KTaSBr4 (100) (C2); band alignment (HSE06, as a correction to r2SCAN+rVV10); limiting barrier from rutile TiO2 by HSE06 -0.91 eV; barrier for holes from rutile TiO2 by HSE06 -0.91 eV; barrier for electrons from rutile TiO2 by HSE06 at the most stable face 0.34 eV
Sr2Pr2NiCrO8 (Amm2); r2SCAN+rVV10 (remark: or more); hole mass in the heaviest direction 50 mₑ